Calculations on the recoil ejection of HfF from the surface of initially bare amorphous HfO2, with O replaced by 2 F at 0.8 per nm² (collective kick of the HfF unit (shared ligands in) along the surface normal, outward, 5 Hf–O and 1 F–Hf bonds to the surface, Hf at −1.08 Å relative to the highest atom, 1.19 nm² cell, 0 K) with r2SCAN molecular dynamics (remark: not checked against measurements; a learned potential made the glass) yield an estimated residual outward kinetic energy of HfFO2 after escape, for a recoil energy of 20.49 eV of 0.68 eV, an estimated residual outward kinetic energy of HfFO2 after escape, for a recoil energy of 20.7 eV of 0.84 eV and an estimated residual outward kinetic energy of HfFO2 after escape, for a recoil energy of 29.22 eV of 10.38 eV.